PBEsol on r2SCAN+rVV10 geometries run on W/o-Hf0.5Zr0.5O2/W stack in short circuit ((001)-oriented Pca2_1 film, (110)-oriented metal), 8 cation planes thick, ordered alloy, bcc W strained to fit the film, abrupt single-domain model, polarization counted from cubic fluorite, with 1 O removed for each outermost cation at its top interface (remark: not checked against measurements) finished: average electron barrier of the two contacts, poled up minus poled down = -0.69 eV, areal energy difference ΔE/A (polarised up minus polarised down) = 0.43 J m-2
LDA on r2SCAN+rVV10 geometries run on a shorted capacitor of polar (Pca21) Hf0.5Zr0.5O2 (001) between Mo(110) electrodes, 8 cation planes thick, ordered alloy, bcc Mo strained to fit the film, abrupt single-domain model, polarization counted from cubic fluorite, with 1/2 H added for each outermost cation at its top interface (remark: not checked against measurements) finished: average electron barrier of the two contacts, poled up minus poled down = 0.26 eV, areal energy difference ΔE/A (polarised up minus polarised down) = -0.16 J m-2